{"compound": "As dangling bond (backed by two Ga) with Se in place of the As near the interface of Al2O3 on As-terminated GaAs(001)", "system": "at a depth of 0.7 Å in GaAs, measured from interface 1 between its upper As-terminated (001) face and Al2O3", "method": "TASK", "remark": "one site in one model; one charge is only metastable; the carrier is trapped on other atoms nearby; the same calculation in HSE06 missed its lab check", "(+2/+1) charge transition level above the VBM of GaAs [eV]": -0.55, "(+1/0) charge transition level above the VBM of GaAs [eV]": -0.33}